DFT results

trigonal YSc2Ga3N6 (space group P3m1, No. 156), at 3 GPa / DFT-PBEsol / directional harmonic mean hole mass ⟨1/mh*⟩⁻¹ 0.625 m₀
tetragonal KYHf2O6 (space group P4/mmm, No. 123) / DFT-r2SCAN (remark: doubtful) / directional harmonic mean hole mass ⟨1/mh*⟩⁻¹ 1.299 m₀
ordered W0.75Mo0.25S1.75Te0.25, ultrathin sheet, -1.2% biaxial strain in its plane / revTPSS / directional harmonic mean hole mass ⟨1/mh*⟩⁻¹ 0.498 m₀
tetragonal ordered Sn0.1Si0.4Ge0.5 (space group I-4, No. 82), -1% uniaxial strain along [001] / AM05 / directional harmonic mean hole mass ⟨1/mh*⟩⁻¹ 0.143 m₀
Hf2ZrS5Se, ultrathin sheet / WC / directional harmonic mean hole mass ⟨1/mh*⟩⁻¹ 0.212 m₀
trigonal ordered Cd0.5Zn0.5Se (space group P3m1, No. 156), +1.5% uniaxial strain along [0001] / DFT-PBEsol / directional harmonic mean hole mass ⟨1/mh*⟩⁻¹ 0.181 m₀ / strain energy Es 1.416 meV per atom / longitudinal stress in uniaxial tension (+) or compression (−) 1.260 GPa
Pb5S2Se3 (space group R-3m), +0.5% uniaxial strain along [11-20] / DFT-PBE (remark: doubtful) / directional harmonic mean hole mass ⟨1/mh*⟩⁻¹ 0.138 m₀
monoclinic protactinium oxytribromide (space group C2/m, No. 12), +3.6% shear strain between [100] and [010] / rVV10 / directional harmonic mean hole mass ⟨1/mh*⟩⁻¹ 1.985 m₀ / strain energy Es 0.656 meV per atom / shearing stress 0.196 GPa
In6GaAlP8 (space group Pm) / DFT-PBEsol / directional harmonic mean hole mass ⟨1/mh*⟩⁻¹ 0.193 m₀
orthorhombic ordered Sn0.25Si0.75C (space group Amm2, No. 38), -0.8% uniaxial strain along [100] / DFT-r2SCAN / directional harmonic mean hole mass ⟨1/mh*⟩⁻¹ 0.453 m₀ / strain energy Es 0.971 meV per atom / longitudinal stress in uniaxial tension (+) or compression (−) -3.220 GPa
tetragonal magnesium titanate (space group P4mm, No. 99) / DFT-PBE (remark: doubtful) / directional harmonic mean hole mass ⟨1/mh*⟩⁻¹ 1.443 m₀
cubic perovskite cesium cadmium fluoride, +2.4% uniaxial strain along [001] / DFT-r2SCAN (remark: doubtful) / directional harmonic mean hole mass ⟨1/mh*⟩⁻¹ 1.058 m₀